Simulation summary

CsNiO2 [C2/m], double counting: following, bands: pbesol, kelvin: 600
functional: PBEsol+DMFT at 600 K, paramagnetic
DMFT band gap in the paramagnetic phase: 1.8 eV
largest screened local moment along one axis from paramagnetic DMFT: 1.05 μ_B
largest DMFT instantaneous local moment m_inst along the spin quantisation axis: 1.35 μ_B

Gd5Ru2O12 [C2/m, no. 12], double counting: following, bands: pbesol, kelvin: 600
functional: PBEsol+DMFT at 600 K, paramagnetic
DMFT band gap in the paramagnetic phase: 0.0 eV
largest screened local moment along one axis from paramagnetic DMFT: 1.89 μ_B
largest DMFT instantaneous local moment m_inst along the spin quantisation axis: 2.29 μ_B

Mg2CoO4 [Cmmm, no. 65], double counting: following, bands: pbesol, kelvin: 600
functional: PBEsol+DMFT at 600 K, paramagnetic
DMFT band gap in the paramagnetic phase: 0.6 eV
largest screened local moment along one axis from paramagnetic DMFT: 1.05 μ_B
largest DMFT instantaneous local moment m_inst along the spin quantisation axis: 1.58 μ_B

CrO(PO4) [Pnma], double counting: following, kelvin: 600
functional: PBEsol+DMFT at 600 K, paramagnetic
DMFT band gap in the paramagnetic phase: 0.8 eV
largest screened local moment along one axis from paramagnetic DMFT: 1.00 μ_B
largest DMFT instantaneous local moment m_inst along the spin quantisation axis: 1.81 μ_B

Mn2Zr3O8 [P4332], double counting: following, bands: pbesol, kelvin: 600
functional: PBEsol+DMFT at 600 K, paramagnetic
DMFT band gap in the paramagnetic phase: 4.2 eV
largest screened local moment along one axis from paramagnetic DMFT: 4.82 μ_B
largest DMFT instantaneous local moment m_inst along the spin quantisation axis: 4.84 μ_B

Mn2F5 [P-1, no. 2], double counting: following, bands: r2scan, kelvin: 600
functional: r²SCAN+DMFT at 600 K, paramagnetic
DMFT band gap in the paramagnetic phase: 3.5 eV
largest screened local moment along one axis from paramagnetic DMFT: 4.90 μ_B
largest DMFT instantaneous local moment m_inst along the spin quantisation axis: 4.91 μ_B

MnSi2B2O8 [P21/c], double counting: following, bands: pbesol, kelvin: 600
functional: PBEsol+DMFT at 600 K, paramagnetic
DMFT band gap in the paramagnetic phase: 6.4 eV
largest screened local moment along one axis from paramagnetic DMFT: 4.90 μ_B
largest DMFT instantaneous local moment m_inst along the spin quantisation axis: 4.91 μ_B

V2Si2O7 [P-1, no. 2], double counting: following, bands: pbesol, kelvin: 600
functional: PBEsol+DMFT at 600 K, paramagnetic
DMFT band gap in the paramagnetic phase: 1.5 eV
largest screened local moment along one axis from paramagnetic DMFT: 1.98 μ_B
largest DMFT instantaneous local moment m_inst along the spin quantisation axis: 2.15 μ_B

MgCoSiO4 olivine, double counting: following, bands: pbesol, kelvin: 600
functional: PBEsol+DMFT at 600 K, paramagnetic
DMFT band gap in the paramagnetic phase: 4.0 eV
largest screened local moment along one axis from paramagnetic DMFT: 2.90 μ_B
largest DMFT instantaneous local moment m_inst along the spin quantisation axis: 2.91 μ_B

NiSiB2O6 [C2/c, no. 15], double counting: following, bands: pbesol, kelvin: 600
functional: PBEsol+DMFT at 600 K, paramagnetic
DMFT band gap in the paramagnetic phase: 5.7 eV
largest screened local moment along one axis from paramagnetic DMFT: 1.90 μ_B
largest DMFT instantaneous local moment m_inst along the spin quantisation axis: 1.92 μ_B

Li2FeO3 [C2/c, no. 15], double counting: following, bands: pbesol, kelvin: 600
functional: PBEsol+DMFT at 600 K, paramagnetic
DMFT band gap in the paramagnetic phase: 0.0 eV
largest screened local moment along one axis from paramagnetic DMFT: 3.81 μ_B
largest DMFT instantaneous local moment m_inst along the spin quantisation axis: 3.96 μ_B

La5Ti3O12 [P21/c], double counting: following, bands: pbesol, kelvin: 600
functional: PBEsol+DMFT at 600 K, paramagnetic
DMFT band gap in the paramagnetic phase: 0.7 eV
largest screened local moment along one axis from paramagnetic DMFT: 0.94 μ_B
largest DMFT instantaneous local moment m_inst along the spin quantisation axis: 1.32 μ_B